1. gaseous ZrCl3(dmae), name: trichloro(2-dimethylaminoethoxo)zirconium: ωB97M-V without VV10//ωB97X-D3(BJ) (remark: not checked against measurements) mean static electronic polarizability 21.0 Å³
2. gaseous Mn(OH)(Me-amd)⁺, quintet, cation of: (N,N'-dimethylacetamidinato)(hydroxo)manganese: r2SCAN-D4//ωB97X-D3(BJ) electronic energy of the septet relative to the quintet 0.66 eV